Simulation summary

According to DFT-PBEsol, Bi2 Ga1 In1 S6 in P-6m2, no. 187 has a volume of 24 Å³/atom.